{"compound": "Hf₃Si₃N₈", "space_group": "Imm2", "method": "DFT-PBE", "hole mass (harmonic mean over directions) [m_e]": 0.658}
{"compound": "CsRbGe2Br6", "space_group": "Pm", "method": "r²SCAN+D3(BJ)", "hole mass (harmonic mean over directions) [m_e]": 2.985}
{"compound": "ScAlO3", "space_group": "R32", "system": "+0.75% biaxial strain in the (11-20) plane", "method": "DFT-PBEsol", "remark": "doubtful", "hole mass (harmonic mean over directions) [m_e]": 1.779}
{"compound": "germanium oxide (GeO₂)", "space_group": "P6₃/mmc", "method": "DFT-PBEsol", "remark": "doubtful", "hole mass (harmonic mean over directions) [m_e]": 2.075}
{"compound": "Y₂InGaN₄", "space_group": "P2/m", "method": "DFT-PBE", "remark": "doubtful", "hole mass (harmonic mean over directions) [m_e]": 0.686}
{"compound": "4H-silicon carbide", "space_group": "P6₃mc", "system": "+3% axial strain in the [0001] direction", "measured": "unstrained SiC (4H, P63mc): hole mass = 1 m_e (density-of-states)", "method": "DFT-PBEsol", "hole mass (harmonic mean over directions) [m_e]": 0.674}
{"compound": "CaZrO2S", "space_group": "P4/mmm", "method": "DFT-r2SCAN", "remark": "doubtful", "hole mass (harmonic mean over directions) [m_e]": 1.657}
{"compound": "VTlC₂", "space_group": "R3m", "method": "DFT-PBEsol", "hole mass (harmonic mean over directions) [m_e]": 0.586}
{"compound": "ZrHfO4", "space_group": "P2/c", "system": "on the lattice of ZrTiO4", "method": "DFT-PBE", "remark": "doubtful", "hole mass (harmonic mean over directions) [m_e]": 1.255}
{"compound": "B₃Al₅N₈", "space_group": "Pm", "method": "DFT-PBE", "hole mass (harmonic mean over directions) [m_e]": 0.939}
{"compound": "ScGa2AlN4", "space_group": "P-42m", "system": "+1% biaxial strain in the (001) plane", "method": "GLLB-SC", "hole mass (harmonic mean over directions) [m_e]": 1.690}
{"compound": "Mo₂S₃Se", "system": "two-dimensional structure, +0.5% in-plane biaxial strain", "method": "vdW-DF-cx", "hole mass (harmonic mean over directions) [m_e]": 0.614, "energy relative to the unstrained cell [meV/atom]": 0.604, "mean in-plane stress, positive in tension [N/m]": 0.814}
{"compound": "ZnSn3O4", "space_group": "I4mm", "system": "-2% uniaxial strain along [001]", "method": "r²SCAN+D3(BJ)", "remark": "doubtful", "hole mass (harmonic mean over directions) [m_e]": 1.032}
{"compound": "WMo3O8", "space_group": "P-6m2", "method": "DFT-PBE", "hole mass (harmonic mean over directions) [m_e]": 0.562}
{"compound": "Zn₃LuPAs₂", "space_group": "P-6m2", "method": "PBEsol+U", "remark": "doubtful", "hole mass (harmonic mean over directions) [m_e]": 0.273}
{"compound": "BiSbSe₃", "system": "two-dimensional structure, +1.5% in-plane biaxial strain", "method": "r²SCAN+D4", "hole mass (harmonic mean over directions) [m_e]": 0.996, "energy relative to the unstrained cell [meV/atom]": 3.594, "mean in-plane stress, positive in tension [N/m]": 1.369}